Calculated properties

Compound  Space group  System  Theory  Result
Zn₂SeTe  Pm, No. 6  -0.75% biaxial strain in the (001) plane  PET-OMat-S+D3(BJ) (machine-learned potential)  ΔE vs. the undeformed cell 0.940 meV atom⁻¹; mean in-plane stress (negative in compression) -0.833 GPa
BiTe  P3̄m1, No. 164  +1.6% biaxial strain in the (0001) plane  PBE+D3(BJ)  ΔE vs. the undeformed cell 3.489 meV atom⁻¹; mean in-plane stress (negative in compression) 0.999 GPa
high quartz (SiO₂)  -  -3.6% uniaxial strain along [1-100]  GGA-PBEsol  ΔE vs. the undeformed cell 6.952 meV atom⁻¹; uniaxial stress (tension positive) -4.130 GPa
Zn₂STe  P3m1, No. 156  -2.25% uniaxial strain along [1-100]  Stillinger-Weber (force field)  ΔE vs. the undeformed cell 4.812 meV atom⁻¹; uniaxial stress (tension positive) -2.828 GPa
Mo₇W  P2/m, No. 10  -0.8% biaxial strain in the (100) plane  MACE-MPA-0 (machine-learned potential)  ΔE vs. the undeformed cell 2.654 meV atom⁻¹; mean in-plane stress (negative in compression) -3.447 GPa
Hg2Cd2S3Se  P3m1  -1% biaxial strain in the (11-20) plane  LDA  ΔE vs. the undeformed cell 1.184 meV atom⁻¹; mean in-plane stress (negative in compression) -0.751 GPa
MoWO₆  P4cc, No. 103  -1.5% uniaxial strain along [001]  GGA-PBEsol  ΔE vs. the undeformed cell 1.852 meV atom⁻¹; uniaxial stress (tension positive) -2.778 GPa
Cu2ZnSnSe4  I-42m  -1.6% uniaxial strain along [100]  GGA-PBE  ΔE vs. the undeformed cell 0.772 meV atom⁻¹; uniaxial stress (tension positive) -0.621 GPa
wurtzite InN  -  -1% uniaxial strain along [0001]  AM05  ΔE vs. the undeformed cell 0.882 meV atom⁻¹; uniaxial stress (tension positive) -1.703 GPa
Zn₆Hg₂S₇Se  P3m1, No. 156  +2% biaxial strain in the (11-20) plane  Stillinger-Weber (force field)  ΔE vs. the undeformed cell 5.898 meV atom⁻¹; mean in-plane stress (negative in compression) 2.060 GPa
cubic BiLi₃  Fm3̄m, No. 225  +2.4% biaxial strain in the (001) plane  CHGNet 0.3.0 (machine-learned potential)  ΔE vs. the undeformed cell -1.380 meV atom⁻¹; mean in-plane stress (negative in compression) -0.616 GPa
ZnCd₂S₂Se  P3m1, No. 156  +2.25% shear strain between [0001] and [1-100]  PET-OMat-S (machine-learned potential)  ΔE vs. the undeformed cell 0.694 meV atom⁻¹; stress in shear 0.393 GPa
CuSr₂O₄  I4/mmm, No. 139  -1.5% uniaxial strain along [001]  LDA  ΔE vs. the undeformed cell 2.212 meV atom⁻¹; uniaxial stress (tension positive) -3.680 GPa
Cu₃Sr₂O₅  Immm, No. 71  -1% biaxial strain in the (100) plane  PET-OMAD-S (machine-learned potential)  ΔE vs. the undeformed cell 2.483 meV atom⁻¹; mean in-plane stress (negative in compression) -3.280 GPa
Ga₂In₃P₅  R3m, No. 160  -0.75% uniaxial strain along [11-20]  GGA-PBEsol  ΔE vs. the undeformed cell 0.432 meV atom⁻¹; uniaxial stress (tension positive) -0.757 GPa
NiPd₅Co₁₀  Pm, No. 6  +1% uniaxial strain along [001]  SevenNet-0 (machine-learned potential)  ΔE vs. the undeformed cell 0.749 meV atom⁻¹; uniaxial stress (tension positive) 1.916 GPa
Sn₂PbBaS₄  C2/m, No. 12  +0.5% biaxial strain in the (010) plane  GGA-PBEsol  ΔE vs. the undeformed cell 0.324 meV atom⁻¹; mean in-plane stress (negative in compression) 0.389 GPa
VCr3Si4  R3  +2.4% biaxial strain in the (0001) plane, other dimensions held  PET-OMat-S (machine-learned potential)  ΔE vs. the undeformed cell 17.35 meV atom⁻¹; mean in-plane stress (negative in compression) 8.843 GPa
GeSb₂S₄  -  isolated sheet, +1% biaxial strain in its plane  GGA-PBEsol  ΔE vs. the undeformed cell 1.222 meV atom⁻¹
Cd₂STe  P3m1, No. 156  +1% uniaxial strain along [11-20]  MS2  ΔE vs. the undeformed cell 0.389 meV atom⁻¹; uniaxial stress (tension positive) 0.428 GPa
Zn₂Hg₂CdTe₅  Imm2, No. 44  +2.25% uniaxial strain along [100]  r²SCAN  ΔE vs. the undeformed cell 2.390 meV atom⁻¹; uniaxial stress (tension positive) 1.035 GPa
WHfN₂  P6̄m2, No. 187  -2.4% uniaxial strain along [0001]  PET-MAD-S 1.6 (machine-learned potential)  ΔE vs. the undeformed cell 9.946 meV atom⁻¹; uniaxial stress (tension positive) -12.17 GPa
Cd2SeTe  P3m1  -1% uniaxial strain along [1-100]  PET-OMAD-S (machine-learned potential)  ΔE vs. the undeformed cell 0.345 meV atom⁻¹; uniaxial stress (tension positive) -0.359 GPa
willemite-II Si3N4  I-43d  -3% biaxial strain in the (111) plane  GFN1-xTB (tight binding)  ΔE vs. the undeformed cell 26.08 meV atom⁻¹; mean in-plane stress (negative in compression) -13.61 GPa